Simulation summary

Q: What does r2SCAN+rVV10//rev-vdW-DF2 give for Al(N(CH3)2)2Cl adsorbed on the aluminum-terminated (110) face of D0₂₃-type ZrAl3 (remark: the same calculation in rev-vdW-DF2 missed its lab check on binding energies)?
A: The adsorption free energy in the harmonic approximation at 200 °C and 10 Pa is -1.61 eV, the adsorption free energy in the harmonic approximation at 300 °C and 10 Pa is -1.29 eV and the adsorption free energy in the harmonic approximation at 400 °C and 10 Pa is -0.97 eV.

Q: What does optB88-vdW//rev-vdW-DF2 give for Al(N(CH3)2)2(dmap) adsorbed on Al-terminated Ni2Al3(10-11) (dmap: 1-dimethylamino-2-propoxide) (remark: the same calculation in rev-vdW-DF2 missed its lab check on binding energies)?
A: The adsorption free energy in the harmonic approximation at 200 °C and 10 Pa is -1.52 eV, the adsorption free energy in the harmonic approximation at 300 °C and 10 Pa is -1.18 eV and the adsorption free energy in the harmonic approximation at 400 °C and 10 Pa is -0.85 eV.

Task: estimate the optB88-vdW//rev-vdW-DF2 result for H2O on Ir(100) (remark: the same calculation in rev-vdW-DF2 missed its lab check on binding energies).
Answer: adsorption free energy in the harmonic approximation at 200 °C and 10 Pa 0.49 eV, adsorption free energy in the harmonic approximation at 300 °C and 10 Pa 0.69 eV and adsorption free energy in the harmonic approximation at 400 °C and 10 Pa 0.90 eV

Task: estimate the rev-vdW-DF2 result for Mo(CO)6 on the Mo/Si-terminated (110) surface of tetragonal MoSi2 (remark: this method missed its lab check on binding energies).
Answer: adsorption free energy in the harmonic approximation at 200 °C and 10 Pa 0.19 eV, adsorption free energy in the harmonic approximation at 300 °C and 10 Pa 0.47 eV and adsorption free energy in the harmonic approximation at 400 °C and 10 Pa 0.75 eV

Q: What does rev-vdW-DF2 give for BH2Cl on Rh(100) (remark: this method missed its lab check on binding energies; some starts fell apart, so it may be short-lived)?
A: The adsorption free energy in the harmonic approximation at 200 °C and 10 Pa is -0.97 eV, the adsorption free energy in the harmonic approximation at 300 °C and 10 Pa is -0.72 eV and the adsorption free energy in the harmonic approximation at 400 °C and 10 Pa is -0.47 eV.

Task: estimate the rev-vdW-DF2 result for AlH2(iPr-amd) adsorbed on Al-terminated NiAl(100) (iPr-amd: N,N'-diisopropylacetamidinate) (remark: this method missed its lab check on binding energies; some starts fell apart, so it may be short-lived).
Answer: adsorption free energy in the harmonic approximation at 200 °C and 10 Pa -1.42 eV, adsorption free energy in the harmonic approximation at 300 °C and 10 Pa -1.08 eV and adsorption free energy in the harmonic approximation at 400 °C and 10 Pa -0.74 eV

Task: estimate the r2SCAN+rVV10//rev-vdW-DF2 result for Al(N(CH3)2)2Cl adsorbed on Al/Cu-terminated η2-CuAl(001) (axes b < c < a) (remark: the same calculation in rev-vdW-DF2 missed its lab check on binding energies).
Answer: adsorption free energy in the harmonic approximation at 200 °C and 10 Pa -1.76 eV, adsorption free energy in the harmonic approximation at 300 °C and 10 Pa -1.43 eV and adsorption free energy in the harmonic approximation at 400 °C and 10 Pa -1.11 eV

Task: estimate the r2SCAN+rVV10//rev-vdW-DF2 result for Al(iPr-amd)I2 adsorbed on Al/Cu-terminated θ-CuAl2(101) (iPr-amd: N,N'-diisopropylacetamidinate) (remark: the same calculation in rev-vdW-DF2 missed its lab check on binding energies; some starts fell apart, so it may be short-lived).
Answer: adsorption free energy in the harmonic approximation at 200 °C and 10 Pa 0.11 eV, adsorption free energy in the harmonic approximation at 300 °C and 10 Pa 0.43 eV and adsorption free energy in the harmonic approximation at 400 °C and 10 Pa 0.76 eV

Task: estimate the r2SCAN+rVV10//rev-vdW-DF2 result for SiH3N(CH3)2/Ti5Si3(0001) with mixed Si/Ti termination (remark: the same calculation in rev-vdW-DF2 missed its lab check on binding energies; run without spin, with rev-vdW-DF2's change with spin added; the program warned about an electronic state).
Answer: adsorption free energy in the harmonic approximation at 200 °C and 10 Pa -1.77 eV, adsorption free energy in the harmonic approximation at 300 °C and 10 Pa -1.46 eV and adsorption free energy in the harmonic approximation at 400 °C and 10 Pa -1.16 eV

Task: estimate the rev-vdW-DF2 result for SiH3CH2CHCH2/CoSi2(110) with mixed Co/Si termination (remark: this method missed its lab check on binding energies).
Answer: adsorption free energy in the harmonic approximation at 200 °C and 10 Pa 0.03 eV, adsorption free energy in the harmonic approximation at 300 °C and 10 Pa 0.31 eV and adsorption free energy in the harmonic approximation at 400 °C and 10 Pa 0.59 eV

Task: estimate the r2SCAN+rVV10//rev-vdW-DF2 result for RuO4 adsorbed on Al/Ru-terminated RuAl(110) (remark: the same calculation in rev-vdW-DF2 missed its lab check on binding energies; the slab's lower magnetic state isn't used).
Answer: adsorption free energy in the harmonic approximation at 200 °C and 10 Pa -5.73 eV, adsorption free energy in the harmonic approximation at 300 °C and 10 Pa -5.45 eV and adsorption free energy in the harmonic approximation at 400 °C and 10 Pa -5.18 eV